DFT results

rev-vdW-DF2//r²SCAN+rVV10 run on fluorinated α-Al2O3(0001), θ(F) = 15.3 nm⁻², reaction Al* + F* + Ga(NMe2)3(g) → Al(NMe2)* + GaF(NMe2)2(g) at a top Al atom (originally bonded to 3 O and 3 F), cell area 1.37 nm² (remark: not checked against measurements) finished: reaction energy ΔE for taking up the ligand = 1.28 eV